| Crystal | Symmetry | System | Method | Remark | E$_{form}$ [eV] |
|---|---|---|---|---|---|
| MgGeO3 | C2/m | neutral O vacancy (site 3 of 3), 30-atom cell, from the pure elements | PBE+D3(BJ) | doubtful: it includes the strain energy of another functional's geometry | 3.40 |